At the DFT (PBEsol) level, an Rh cluster (n = 3) deposited on α-cristobalite SiO$_{2}$(101) with 4.9 Q³ (single) silanols per nm² (lowest-energy structure found, unreacted with the surface) (remark: the same calculation in r2SCAN+rVV10 missed its lab check; may include a change of the surface itself; rests on an intact structure that is metastable against reacting with the surface) shows a per-atom dissociation energy of the supported cluster into isolated adatoms of 1.29 eV.
At the DFT (PBEsol) level, Cu 5-atom cluster on dimerized Si(100)-(2×1) carrying a single Cl on every dimer atom (lowest-energy structure found, unreacted with the surface) (remark: the same calculation in r2SCAN+rVV10 missed its lab check; an atom lies within the surface; rests on an intact structure that is metastable against reacting with the surface) shows a per-atom dissociation energy of the supported cluster into isolated adatoms of 0.50 eV, an energy cost of splitting off one atom as an isolated adatom of 0.61 eV, a ΔE per atom relative to bulk metal of 1.08 eV, a binding energy per atom relative to free atoms (positive = bound) of 3.00 eV and a reaction energy for dissociation into adsorbed fragments of 3 and 2 atoms of 0.90 eV.
At the r2SCAN+rVV10 level, an adsorbed rhodium cluster of 6 atoms on the clean Ti-terminated TiN(111) surface (lowest-energy structure found, unreacted with the surface) (remark: this method missed its lab check; a larger cell may hold a lower, longer shape; the program warned about an electronic state; the slab's magnetism may be an artefact) shows a per-atom dissociation energy of the supported cluster into isolated adatoms of 0.25 eV and an energy cost of splitting off one atom as an isolated adatom of 0.31 eV.